Simulation summary

| Formula | Space group | Case | Method | Mean nearest-neighbour (NN) spacing [Å] | Distance between the top and bottom atomic planes of the slab [Å] | Minimum nearest-neighbour distance [Å] |
|---|---|---|---|---|---|---|
| BaSrIn | F-43m | (110) surface, 14.4 Å film | DFT-r2SCAN | 3.498 | 11.79 | 3.420 |